Computed values

Within RPBE//rev-vdW-DF2, ZrCl3 adsorbed on Si-terminated ZrSi2(021) (axes c < a < b) (remark: the same calculation in rev-vdW-DF2 missed its lab check on binding energies) is found to have a harmonic free energy of adsorption at 10 Pa and 200 °C of -0.66 eV, a harmonic free energy of adsorption at 10 Pa and 300 °C of -0.39 eV and a harmonic free energy of adsorption at 10 Pa and 400 °C of -0.11 eV. Within r2SCAN+rVV10, the reaction C2H2(g) → C2H2* (addition to dangling bonds; one C atom bonds to the bare site) at a bare C atom at a step's edge on otherwise hydrogen-terminated 4H-SiC(0001) surface with steps one bilayer high (H on an adjacent C, 2.62 nm² surface cell) (remark: this method missed its lab check on barriers) is found to have a forward reaction barrier from the adsorbed state of 0.30 eV, a TS energy vs. separated reactants of 0.10 eV, a reverse reaction barrier of 1.06 eV and an Ea,overall (largest energy increase from any state to a later one) of 0.30 eV. gaseous HI was studied in PBE0-D3(BJ), where its μ equals 0.47 D, its highest occupied molecular orbital energy equals -7.96 eV, its calculated E_LUMO − E_HOMO equals 6.98 eV, its zero-point vibrational energy equals 14.0 kJ mol⁻¹ and its standard molar entropy S°_m(298 K) equals 206 J/(mol K). Within rev-vdW-DF2, CH3C(CH2)CH2(ads) on TiN(100) with N/Ti termination is found to have a net Bader charge of the adsorbate of -0.56 e, a ΔΦ upon adsorption (1 adsorbate per 1.07 nm²) of 0.21 eV and an upper end of the adsorbate's harmonic vibrational spectrum of 3082 1/cm. the aqueous conversion of [Cd(C6H5O7)(H2O)5]⁻ (capped trigonal prismatic, singlet, ligand bound by 1 alcohol OH and 1 carboxyl O, protonated at coordinated alcohol O) to [Cd(C6H5O7)(H2O)4]⁻ (capped octahedral, singlet, ligand bound by 1 alcohol OH and 2 carboxyl O, protonated at coordinated alcohol O) (balanced by liquid water; ligand, in any protonation state: citrate) was studied in r2SCAN-D4/SMD//B3LYP-D4 with no outer waters (remark: not checked against measurements), where its standard Gibbs energy change (ΔG°, 25 °C) equals 3.1 kJ mol⁻¹. Within harmonic transition-state theory on RPBE//rev-vdW-DF2, SiF2I2* dissociation to SiF2I* + I* over the Ru/Si-terminated CsCl-type RuSi(110) slab (remark: it probably has a faster way to split) is found to have a log10 of the site-normalized backward rate constant in s⁻¹ at unit coverages, 300 °C of -4.1 and a log10 γ at 300 °C, γ = reaction probability per gas-surface collision of -8.7. Zr_Si–P_Si in α-quartz silica [No. 154] (charge +1, atom: O with 1 P at 1.51 Å and 1 Zr at 2.03 Å, 1.5 Å from the defect) was studied in PBEsol ΔSCF on r2SCAN geometries (remark: such values missed their lab check), where its ΔEB(O 1s) relative to the perfect crystal equals 1.44 eV. a 6-atom Ag cluster on Si(100)-(2×1), with one H on each dimer atom (lowest flat-lying form) was studied in r2SCAN+rVV10 (remark: the flat form isn't level), where its shortest intracluster Ag–Ag distance equals 2.60 angstrom, its minimum distance to surface H atoms equals 1.92 angstrom, its Q_Bader of the cluster equals -0.03 e, its cluster-projected net spin moment, Hirshfeld scheme equals 0.0 Bohr magnetons and its adhesion energy of the cluster to the support, without cluster relaxation energy (positive = attractive) equals 3.58 eV. Within PBE0-D3(BJ)/SMD//B3LYP-D4, the reaction of H3O⁺(aq) with the SiCN model cluster Si(NH2)3-NHCH3 that hydrolyzes the Si–N bond (3 extra explicit H2O, [etchant] = 1 M, associative pathway) (remark: this method missed its lab check) is found to have a Gibbs free energy of association of the separated reactants into the reactant complex at 25 °C of -43.1 kJ mol⁻¹, a ΔG‡(TS1) vs. separated reactants (Si–O formation, 25 °C) of -12.8 kJ mol⁻¹, a free energy of intermediate 1 (adduct) at 25 °C with respect to the separated reactants of -27.1 kJ mol⁻¹, a Gibbs free energy of TS2 (3 H transfers) relative to the separated reactants at 25 °C of -20.8 kJ mol⁻¹, a G_rel of intermediate 2 (adduct, 25 °C, reference: reactants at infinite separation) of -97.4 kJ mol⁻¹ and a free energy at 25 °C of the third activated complex (cleavage of the Si-N bond) with the separated reactants taken as zero of -56.7 kJ mol⁻¹. the loss of one O atom from adsorbed HCOO to the Rh(111) surface, leaving HCO* and O* was studied in rev-vdW-DF2, where its breaking C-O bond distance at the TS equals 1.78 angstrom, its magnitude of the TS imaginary frequency with the slab atoms held fixed equals 379 1/cm, its Bader charge on the adsorbate in the transition state (net) equals -0.81 e and its ZPE(TS) − ZPE(reactant state) equals -0.08 eV. The reaction [CH3S]* + MoCl5 → Cl* + [CH3S]MoCl4 at a full inhibitor layer of methanethiol (bound by MeSH + OH* → CH3S* + H2O; 4.5 per nm²) on OH-terminated amorphous Al2O3 (7.2 OH nm⁻²) (simulation cell cross-section 1.11 nm²) was studied in r2SCAN+rVV10 (remark: not checked against measurements; from a constrained structure, not a true saddle; one patch of a glass that a learned potential made; the products lie above the transition state; the slab has a lower form), where its apparent activation energy relative to the separated reactants equals -1.27 eV. a Si dangling bond (Si_3≡Si•) with added O near the HfO2/Si(001) interface (0.6 Å beneath the top (001) surface of Si in contact with HfO2, interface 1) was studied in HISS (remark: one site in one model; the site was built around H, so may be tight; a lower structure may be missing; the passivant also bonds to other atoms; not checked against measurements), where its passivation reaction energy ΔEr (products minus reactants, O2 molecules as the atom reservoir, EF at mid-gap of Si) equals -3.43 eV and its passivation reaction energy (negative if exothermic) from H2O, releasing H2 (Fermi level at mid-gap of Si) equals -0.67 eV. Within harmonic transition-state theory on RPBE//rev-vdW-DF2, the reaction CH3CHC* → CH2CHC* + H* on Si-terminated Mo3Si(110) is found to have a base-10 logarithm of the forward reaction rate constant in s⁻¹ at 200 °C of 3.0, a base-10 logarithm of the forward reaction rate constant in s⁻¹ at 300 °C of 4.7, a base-10 logarithm of the forward reaction rate constant in s⁻¹ at 400 °C of 6.0 and a log10 of the site-normalized backward rate constant in s⁻¹ at unit coverages, 300 °C of 8.8. Within r2SCAN-D4/SMD//B3LYP-D4 with no outer waters, the aqueous conversion of [Co(CH2N5)(H2O)5]⁺ (octahedral, quartet, ligand bound by 1 ring N) to [Co(CH2N5)(H2O)4]⁺ (trigonal bipyramidal, quartet, ligand bound by 1 ring N) (balanced by liquid water; ligand, in any protonation state: 5-aminotetrazolate) (remark: not checked against measurements) is found to have a standard Gibbs energy change (ΔG°, 25 °C) of 21.3 kJ mol⁻¹. Within LAK on r2SCAN geometries, a Zn atom (bonded to 5 O; 3.73 Å from the defect) at an O vacancy (charge +2; the missing O was bonded to 2 Ga and 1 Zn; nearest metals Zn at 2.0 Å, Ga at 2.2 Å, Ga at 2.3 Å, Ga at 2.5 Å and Ga at 3.3 Å) in amorphous In-Ga-Zn oxide (In:Ga:Zn = 2:1:1) (remark: such values missed their lab check; a learned potential made the glass) is found to have a ⁶⁷Zn NQCC (C_Q) of -21.8 MHz. A surface Ru atom (bonded to H and 9 Ru, and to Ge of the adsorbate; 1.2 Å below the adsorbate-free surface's top heavy atom) beside reacted GeH4 (split into GeH3 (on Ru) and H (on Ru)) on Ru(0001), with a quarter layer of O in hcp hollows (2×2) (coverage 0.99 per nm²) was studied in r2SCAN on r2SCAN+rVV10 geometries (remark: other products may be lower), where its ground-state partial charge on Ru from Bader analysis equals -0.04 e and its final-state Bader charge of Ru, including the core-hole charge equals -0.33 e.